Computed values

- Cr1 Mn1 Si1 V1 [F-43m], (110) surface plane, 8.0 Å thin film: r²SCAN (remark: doubtful) WF 4.65 eV
- PdNiSb4 [P21/c]: r²SCAN average volume per atom 21.8 Å3/atom
- Pt5Se9Te [Cm], sheet, 2 layers: r2SCAN+D3(BJ) (remark: doubtful) conduction band minimum below the vacuum level 4.75 eV
- As2 Ba1 Ni1 V1 [I-4m2]: r²SCAN heat of formation -0.89 eV per atom
- Mg6 Sc7 Zr1 [Amm2]: PET-MAD-S 1.6 (machine-learned potential) Hill-averaged shear modulus GH 27.05 GPa, Hill-averaged Young's modulus 68.14 GPa, highest zone-center phonon frequency of the computed cell 247.6 cm^-1, VRH Poisson's ratio 0.260, longitudinal wave speed cL in a polycrystal 5.507 km/s, transverse wave speed cT in a polycrystalline solid 3.139 km/s
- alpha-Na2UO4, (100) surface plane, 5.7 Å thin film: r²SCAN E_surf 0.58 J/m2
- S1 Sc1 [P6_3/mmc]: PBEsol heat of formation -2.04 eV per atom [expt.: S1 Sc1 (NaCl type, Fm-3m): formation enthalpy -413 kJ/mol, or -2.14 eV/atom (298 K)]
- ordered Ga0.75Al0.25P0.25As0.75 [Pc], neutral Ga interstitial, 32-atom cell, chemical potentials of the pure elements: LAK (remark: doubtful: it includes the strain energy of another functional's geometry) E_form 3.38 eV
- Ca1 Pb1 [P4/mmm]: LDA average volume per atom 27.3 Å3/atom
- Cu2 Ge1 Te3 [Cm]: rSCAN DOS near EF (about ±0.4 eV) 0.199 states/eV per atom
- Ca2 P1 Rh3 [R-3m], Pd substituting for Rh, 1 out of 12: r2SCAN+rVV10 energy of substitution -0.18 eV
- Mo1 Nb4 Ta4, (110)-oriented film, ca. 14 Å thick, in the ordered crystal's own setting, outermost Nb sites occupied by V: HSE06 WF 4.60 eV
- IrCoNiAl3 [P3m1], Ru substituting for Ni, 1 in 6: r²SCAN (remark: doubtful) net spin magnetic moment per cell 6.918 μ_B
- Co1 V11 [Immm], (001) surface plane, 12.3 Å thin film: r2SCAN+rVV10 WF 4.91 eV
- C4 Mo1 Nb2 Ti1 [I-4m2], (100) surface plane, 11.0 Å thin film: HISS WF 3.77 eV
- Cu6 Mg1 Zn6 [P6/mmm], (10-11) surface plane, 11.4 Å thin film: BEEF-vdW (remark: doubtful: it includes the strain energy of another functional's geometry) E_surf 1.10 J/m2